Calculated properties

fragmentation of an isolated NiCl2(NH3) molecule into NiCl2⁻ and NH3 upon electron attachment; PBE0-D3(BJ)//ωB97X-D3(BJ) (remark: not checked against measurements); thermochemical threshold Eth(0 K) -1.63 eV
I-atom loss on electron ionization of gaseous PI3 (products: PI2⁺ + I + 2 e⁻); PBE0-D3(BJ)//ωB97X-D3(BJ) (remark: not checked against measurements); thermochemical threshold Eth(0 K) 10.05 eV
the gas-phase dissociative ionization e⁻ + ReO2(NMe2) → ReO(NMe2) + O⁺ + 2 e⁻; CCSD(T)//ωB97X-D3(BJ) (remark: not checked against measurements; a large triples correction); thermochemical threshold Eth(0 K) 20.86 eV
gas-phase dissociative electron attachment e⁻ + SnCl2(OEt) → SnCl2⁻ + OEt; B2GP-PLYP-D3(BJ)//ωB97X-D3(BJ) (remark: not checked against measurements; a structure keeps a stray imaginary mode); thermochemical threshold Eth(0 K) -0.25 eV
gas-phase dissociative ionization e⁻ + ZrCl3(OiPr) → ZrCl2(OiPr)⁺ + Cl + 2 e⁻; r2SCAN-D4//ωB97X-D3(BJ) (remark: not checked against measurements); thermochemical threshold Eth(0 K) 11.95 eV
the gas-phase dissociative electron attachment e⁻ + IrCp(PMe3) → Ir(PMe3) + Cp⁻; ωB97M-V//ωB97X-D3(BJ) (remark: not checked against measurements); thermochemical threshold Eth(0 K) 1.43 eV
the gas-phase dissociative ionization e⁻ + AuCl(CO) → Au(CO)⁺ + Cl + 2 e⁻; PBE0-D3(BJ)//ωB97X-D3(BJ) (remark: not checked against measurements); thermochemical threshold Eth(0 K) 12.24 eV
the gas-phase dissociative electron attachment e⁻ + GeMe3(NCO) → GeMe3 + NCO⁻; ωB97M-V//ωB97X-D3(BJ) (remark: not checked against measurements); thermochemical threshold Eth(0 K) 1.04 eV
gas-phase dissociative electron attachment e⁻ + Mg(vinyl)Cl → Mg(vinyl) + Cl⁻; ωB97M-V//ωB97X-D3(BJ) (remark: not checked against measurements); thermochemical threshold Eth(0 K) 1.37 eV
gas-phase dissociative electron attachment e⁻ + GaMe(OAc) → Ga(OAc) + CH3⁻; CCSD(T)//ωB97X-D3(BJ) (remark: not checked against measurements); thermochemical threshold Eth(0 K) 1.00 eV
gas-phase EI fragmentation pathway MnI(CO) + e⁻ → Mn(CO) + I⁺ + 2e⁻; CCSD(T)//ωB97X-D3(BJ) (remark: not checked against measurements; includes a large, rough spin-orbit shift; spin-contaminated; a ligand is only loosely held, with no true bond); thermochemical threshold Eth(0 K) 12.80 eV
gas-phase dissociative ionization e⁻ + GaH(NMe3) → Ga(NMe3)⁺ + H + 2 e⁻; CCSD(T)//ωB97X-D3(BJ) (remark: not checked against measurements); thermochemical threshold Eth(0 K) 7.61 eV
gas-phase ion-pair formation e⁻ + InMeEt → InEt⁺ + CH3⁻ + e⁻; B2GP-PLYP-D3(BJ)//ωB97X-D3(BJ) (remark: not checked against measurements); thermochemical threshold Eth(0 K) 7.98 eV
the gas-phase dissociative ionization e⁻ + SnMe(NMe2) → Sn(NMe2)⁺ + CH3 + 2 e⁻; r2SCAN-D4//ωB97X-D3(BJ) (remark: not checked against measurements); thermochemical threshold Eth(0 K) 8.65 eV
gas-phase dissociative ionization e⁻ + SiH(OEt)2 → Si(OEt)2 + H⁺ + 2 e⁻; B2GP-PLYP-D3(BJ)//ωB97X-D3(BJ) (remark: not checked against measurements); thermochemical threshold Eth(0 K) 15.28 eV
gas-phase dissociative ionization e⁻ + n-C4F9 → CF3CF2CF2CF + F⁺ + 2 e⁻, parent molecule: nonafluorobutyl radical; PBE0-D3(BJ)//ωB97X-D3(BJ) (remark: not checked against measurements); thermochemical threshold Eth(0 K) 22.41 eV
gas-phase dissociative electron attachment e⁻ + ZnEt(OSiH3) → Zn(OSiH3)⁻ + C2H5; B2GP-PLYP-D3(BJ)//ωB97X-D3(BJ) (remark: not checked against measurements); thermochemical threshold Eth(0 K) 0.92 eV
gas-phase ion-pair formation e⁻ + Ru(CO)3(NMe3) → Ru(CO)3⁻ + NMe3⁺ + e⁻; B2GP-PLYP-D3(BJ)//ωB97X-D3(BJ) (remark: not checked against measurements); thermochemical threshold Eth(0 K) 7.52 eV
the gas-phase dissociative ionization e⁻ + BMe2Cl → BMe2⁺ + Cl + 2 e⁻; PBE0-D3(BJ)//ωB97X-D3(BJ) (remark: not checked against measurements); thermochemical threshold Eth(0 K) 11.35 eV
gas-phase dissociative ionization e⁻ + AlMe(dmae) → AlMe⁺ + dmae + 2 e⁻, dmae: 2-dimethylaminoethoxo; B2GP-PLYP-D3(BJ)//ωB97X-D3(BJ) (remark: not checked against measurements); thermochemical threshold Eth(0 K) 11.87 eV
gas-phase dissociative ionization e⁻ + GeMeBr2 → GeBr2⁺ + CH3 + 2 e⁻; r2SCAN-D4//ωB97X-D3(BJ) (remark: not checked against measurements); thermochemical threshold Eth(0 K) 10.78 eV
gas-phase ion-pair formation e⁻ + WOCl4(NCMe) → WOCl3(NCMe)⁺ + Cl⁻ + e⁻, NCMe: acetonitrile; B2GP-PLYP-D3(BJ)//ωB97X-D3(BJ) (remark: not checked against measurements); thermochemical threshold Eth(0 K) 6.50 eV
the gas-phase dissociative ionization e⁻ + InH2Cl → InHCl⁺ + H + 2 e⁻; r2SCAN-D4//ωB97X-D3(BJ) (remark: not checked against measurements); thermochemical threshold Eth(0 K) 10.30 eV
the gas-phase dissociative electron attachment e⁻ + AlH2(NCO) → AlH2 + NCO⁻; r2SCAN-D4//ωB97X-D3(BJ) (remark: not checked against measurements); thermochemical threshold Eth(0 K) 1.80 eV